Compound  Case  Method  Result
first transition state in the aqueous cleavage of the Ge-O bond of Ge(SiH3)3-OH (a cluster model of SiGe) by OH⁻  3 further explicit waters, etchant at 1 mol/L, associative path; at this point: Ge-O forms and H transfer  ωB97M-V/SMD//B3LYP-D4  Wiberg bond index of the Ge–O bond to the leaving group 0.65; intrinsic atomic orbital (IAO) charge on the Ge center 0.33 e; IAO atomic charge on the departing O atom -0.92 e; Wiberg bond index of the forming Ge–O bond 0.10
IM3 in the aqueous-phase attack of H₃PO₄ on the Ge-O bond of Ge(OH)₃-OGe(OH)₃ (GeO₂ cluster model)  1 further explicit water, etchant at 1 mol/L, associative path; at this point: adduct  ωB97M-V/SMD//B3LYP-D4  Wiberg bond index of the Ge–O bond to the leaving group 0.29; intrinsic atomic orbital (IAO) charge on the Ge center 1.76 e; IAO atomic charge on the departing O atom -0.78 e
the second transition state in the aqueous cleavage of the Ge-O bond of Ge(GeH3)2(OH)-OGeH3 (a cluster model of germanium's native oxide) by H3PO4  3 further explicit waters, etchant at 1 mol/L, associative path; at this point: H transfer  ωB97M-V/SMD//B3LYP-D4  Wiberg bond index of the Ge–O bond to the leaving group 0.63; intrinsic atomic orbital (IAO) charge on the Ge center 0.86 e; IAO atomic charge on the departing O atom -0.80 e
INT3 of Ge-O bond hydrolysis in the Ge(OH)₃-OGe(OH)₃ cluster model of GeO₂ in water  6 further explicit waters, in pure water, associative path; at this point: adduct  ωB97M-V/SMD//B3LYP-D4  Wiberg bond index of the Ge–O bond to the leaving group 0.21; intrinsic atomic orbital (IAO) charge on the Ge center 1.74 e; IAO atomic charge on the departing O atom -0.83 e
the first transition state in the aqueous cleavage of the Ge-O bond of Ge(OH)3-OSiH3 (a cluster model of SiGe's oxide) by HF  4 further explicit waters, etchant at 1 mol/L, associative path; at this point: Ge-F forms  ωB97M-V/SMD//B3LYP-D4  Wiberg bond index of the Ge–O bond to the leaving group 0.73; intrinsic atomic orbital (IAO) charge on the Ge center 1.78 e; IAO atomic charge on the departing O atom -0.98 e; Wiberg bond index of the forming Ge–F bond 0.10